formation of MoO(CH3O)(OH)F2 from MoO2F2 and CH3OH via gas-phase addition; ωB97X-D3(BJ); Hirshfeld partial charge on the Mo atom of the first reactant: 1.10 e; H–O interatomic distance for the bond undergoing reaction in the second reactant: 0.96 Å; Mayer bond order of the second reactant's reacting hydrogen–oxygen bond: 0.98
gas-phase reaction Mo(MeCp)(CO)(NO) + HOSiH2OSiH2OH → MoH(OSiH2OSiH2OH)(MeCp)(CO)(NO), second reactant: a molecular model of a pair of neighbouring silanols; surface modeled: silica; ωB97X-D3(BJ); Hirshfeld partial charge on the Mo atom of the first reactant: 0.43 e; H–O interatomic distance for the bond undergoing reaction in the second reactant: 0.97 Å; Mayer bond order of the second reactant's reacting hydrogen–oxygen bond: 0.93
gas-phase oxidative addition MoCp(CO)(NO) + SiH4 → MoH(SiH3)Cp(CO)(NO); ωB97X-V; Hirshfeld partial charge on the Mo atom of the first reactant: 0.43 e
formation of Mo(CH3O)(OH)F4 from MoOF4 and CH3OH via gas-phase addition; ωB97X-D3(BJ); Hirshfeld partial charge on the Mo atom of the first reactant: 1.13 e; H–O interatomic distance for the bond undergoing reaction in the second reactant: 0.96 Å; Mayer bond order of the second reactant's reacting hydrogen–oxygen bond: 0.98
the gas-phase addition MoO2F2 + SiH4 → Mo(SiH3O)(OH)F2; ωB97X-D3(BJ); Hirshfeld partial charge on the Mo atom of the first reactant: 1.10 e; H–Si interatomic distance for the bond undergoing reaction in the second reactant: 1.48 Å; Mayer bond order of the second reactant's reacting hydrogen–silicon bond: 0.96
gas-phase oxidative-addition pathway from MoCl4 + Si2H6 to Mo(SiH3)2Cl4; ωB97X-D3(BJ); Hirshfeld partial charge on the Mo atom of the first reactant: 0.61 e; silicon-silicon internuclear separation in the reacting bond of the second reactant: 2.33 Å; Mayer bond order for the Si-Si bond of the second reactant that undergoes reaction: 0.95; Hirshfeld charge q(Si) at the reaction centre of the second reactant: 0.2 e
gas-phase oxidative-addition pathway from MoCl4 + N2H4 to Mo(NH2)2Cl4; ωB97X-D3(BJ); Hirshfeld partial charge on the Mo atom of the first reactant: 0.61 e; nitrogen-nitrogen internuclear separation in the reacting bond of the second reactant: 1.42 Å; Mayer bond order for the N-N bond of the second reactant that undergoes reaction: 1.08; Hirshfeld charge q(N) at the reaction centre of the second reactant: -0.23 e
formation of MoO(SiH3)(OH)Cl2 from MoO2Cl2 and SiH4 via gas-phase addition; ωB97X-D3(BJ); Hirshfeld partial charge on the Mo atom of the first reactant: 0.89 e; H–Si interatomic distance for the bond undergoing reaction in the second reactant: 1.48 Å; Mayer bond order of the second reactant's reacting hydrogen–silicon bond: 0.96
gas-phase reaction Mo(CO)5 + Si(NH2)(OSiH3)3 → MoH(NHSi(OSiH3)3)(CO)5, second reactant: a molecular model of an amino group on oxide; surface modeled: silicon oxynitride; ωB97X-D3(BJ); Hirshfeld partial charge on the Mo atom of the first reactant: 0.27 e; H–N interatomic distance for the bond undergoing reaction in the second reactant: 1.01 Å; Mayer bond order of the second reactant's reacting hydrogen–nitrogen bond: 0.93
the gas-phase addition MoO2Cl2 + NH3 → MoO(NH2)(OH)Cl2; ωB97X-D3(BJ); Hirshfeld partial charge on the Mo atom of the first reactant: 0.89 e; H–N interatomic distance for the bond undergoing reaction in the second reactant: 1.01 Å; Mayer bond order of the second reactant's reacting hydrogen–nitrogen bond: 1.00
formation of MoO(CH3O)(OH)I2 from MoO2I2 and CH3OH via gas-phase addition; ωB97X-D3(BJ); Hirshfeld partial charge on the Mo atom of the first reactant: 0.75 e; H–O interatomic distance for the bond undergoing reaction in the second reactant: 0.96 Å; Mayer bond order of the second reactant's reacting hydrogen–oxygen bond: 0.98